{"formula": "F-43m phase of GaAs with Zn-for-Ga substitution at 6.25% of the Ga positions (doping level 1.4×10²¹ cm⁻³)", "case": "periodically doped with neutral impurities, r2SCAN cell parameters from before doping, excluding SOC", "xc": "HSE06 on r2SCAN geometries", "remark": "not checked against measurements", "impurity scattering potential for holes (rms matrix element times cell volume) at q = 0.78 Å⁻¹ and 0.29 eV from the valence band edge [eV Å³]": 60}
{"formula": "B-doped Si (Fd-3m, 9.2×10²⁰ cm⁻³, 1.85 at.% substitutional B)", "case": "periodically doped with neutral impurities, r2SCAN cell parameters from before doping, excluding SOC", "xc": "HSE06 on r2SCAN geometries", "remark": "not checked against measurements", "impurity scattering potential for holes (rms matrix element times cell volume) at q = 0.67 Å⁻¹ and 0.38 eV from the valence band edge [eV Å³]": 12}
{"formula": "vanadium-doped 2H-WS2 (P63/mmc) at a doping level of 3.7×10²⁰ atoms/cm³ (2% W-site substitution)", "case": "layered bulk, neutral dopants in a periodic supercell, undoped r2SCAN+rVV10 lattice parameters, without SOC", "xc": "r2SCAN on r2SCAN+rVV10 geometries", "remark": "not checked against measurements", "impurity scattering potential for holes (rms matrix element times cell volume) at q = 0.46 Å⁻¹ and 0.34 eV from the valence band edge [eV Å³]": 120}
{"formula": "Ge (Fd-3m) with In on 3.12% of the Ge sites (1.4×10²¹ cm⁻³)", "case": "periodic array of neutral dopants, at the undoped r2SCAN lattice, no spin-orbit coupling, conduction band edge taken at L", "xc": "LAK on r2SCAN geometries", "remark": "not checked against measurements", "impurity scattering potential for holes (rms matrix element times cell volume) at q = 0.78 Å⁻¹ and 0.40 eV from the valence band edge [eV Å³]": 130}
{"formula": "InP (F-43m) with Cd on 1.56% of the In sites (3.1×10²⁰ cm⁻³)", "case": "periodic array of neutral dopants, at the undoped r2SCAN+rVV10 lattice, no spin-orbit coupling", "xc": "DFT (r2SCAN)", "remark": "not checked against measurements", "impurity scattering potential for holes (rms matrix element times cell volume) at q = 0.46 Å⁻¹ and 0.16 eV from the valence band edge [eV Å³]": 48}
{"formula": "Ge (Fd-3m) substitutionally doped with 1.4×10²¹ cm⁻³ B (3.12 at.%)", "case": "non-SOC calculation, ordered array of neutral impurities, host at its undoped r2SCAN lattice constants, conduction band edge defined at L", "xc": "LAK on r2SCAN geometries", "remark": "not checked against measurements", "impurity scattering potential for holes (rms matrix element times cell volume) at q = 0.78 Å⁻¹ and 0.40 eV from the valence band edge [eV Å³]": 21}
{"formula": "GaAs (F-43m) with Ge on 3.12% of the As sites (6.9×10²⁰ cm⁻³)", "case": "periodic array of neutral dopants, at the undoped r2SCAN lattice, no spin-orbit coupling", "xc": "LAK on r2SCAN geometries", "remark": "not checked against measurements", "impurity scattering potential for holes (rms matrix element times cell volume) at q = 0.55 Å⁻¹ and 0.27 eV from the valence band edge [eV Å³]": 83}
{"formula": "C-doped InP (F-43m, 3.1×10²⁰ cm⁻³, 1.56% of P sites substituted)", "case": "regular array of uncharged dopant atoms, r2SCAN+rVV10-optimized cell of the undoped host, spin-orbit effects omitted", "xc": "LAK on r2SCAN geometries", "remark": "not checked against measurements", "impurity scattering potential for holes (rms matrix element times cell volume) at q = 0.46 Å⁻¹ and 0.16 eV from the valence band edge [eV Å³]": 25}